First-principles data

Compound; System; Method; Remark; Result
cleavage of the Si–Ge bond by aqueous OH⁻ in the Si(GeH3)(OH)2-GeH3 cluster model of SiGe; 4 extra explicit H2O, [etchant] = 1 M, associative pathway; B3LYP-D4/C-PCM; "this method missed its lab check; ωB97M-V's barriers for Ge and SiGe are far above those from measured etch rates"; free energy difference at 25 °C between the two points that fix the ωB97M-V barrier (upper minus lower) 70.4 kJ mol⁻¹
rhombohedral barium titanate; Bi_Ba defect; r2SCAN; -; Q_Bader(Bi), q = +1 1.95 e
CH3CH2OH* → CH2CH2OH* + H* on Mo(110) already carrying 4.5 × 10¹⁴ N(CH3)2/cm²; slab cell with a surface area of 1.12 nm²; RPBE//rev-vdW-DF2; the layer rearranges into a higher form than its reference, and a lower one may exist; "reverse E_a relative to isolated adsorbed products 0.73 eV; E_TS relative to the gas-phase reactant 1.73 eV"
low-cristobalite SiO2 (101) facet terminated by single silanols at 4.9/nm²; "surface O atom (bonded to Si, and to Al of the adsorbate; 0.3 Å below the adsorbate-free surface's top heavy atom) beside the adsorbed product of the step O-AlMe(OiPr)* → O-AlHMe* + Me2C=O (earlier: AlMe2(OiPr) monomer binds at O-H and loses Me as CH4), coverage = 0.61/nm2"; r2SCAN on r2SCAN+rVV10 geometries; the product may have lower forms; "O Bader charge (ground state) -1.63 e; Bader charge on O in the core-hole state, including the charge of the hole -0.90 e"
monoclinic zirconia; C_O–Ge_Zr pair, charge +1, spin 1/2, on the O site with 4 Zr at a mean 2.21 Å, about C1 symmetry, nucleus: C with 1 O at 1.41 Å, 1 Ge at 1.90 Å and 2 Zr at 2.33 to 2.72 Å, part of the defect and with the most spin; PBEsol on HSE06 geometries; this charge is never the stable one; "carbon-13 contact hyperfine coupling 77.3 MHz; dipolar ¹³C hyperfine coupling constant T (A∥ = a_iso + 2T) 61.2 MHz; net unpaired spin inside the atomic Voronoi polyhedron 0.660 electrons"
Al(CH3)3 adsorbed on Al-terminated Al3Ta(110) precovered with 7.2 Br per nm²; 1.4 nm² cell; rev-vdW-DF2; "this method missed its lab check on clean surfaces; the surface itself rearranges; the layer rearranges into a lower form than its reference; the layer has a lower arrangement that the search missed; may include a further rebuilding of the surface"; adsorption energy ΔE_ads (exothermic negative) -0.57 eV
wurtzite GaN with Mg on 8.33% of the cation sites and Hf on 8.33% of the cation sites; (0001) film at +2% biaxial strain, one quasi-random Ga40Mg4Hf4N48 cell, uniform polarization reversal through the layered hexagonal structure; PBEsol; not checked against measurements; "ferroelectric switching barrier 325.3 meV per formula unit; energy of the switched state relative to the initial state, with the dopant sites unchanged 2.1 meV per formula unit; spontaneous polarization P_s (half the switched charge along c) 117.8 μC/cm2"
bond scission in adsorbed CH3CHCH2N(CH3)CH3 yielding CH3N(CH3)CH2CHCH2* + H* on the Ni/Si termination of NiSi(010) (Miller indices for b < a < c); -; r2SCAN+rVV10//rev-vdW-DF2; not checked against measurements; reaction energy with each species adsorbed separately -0.54 eV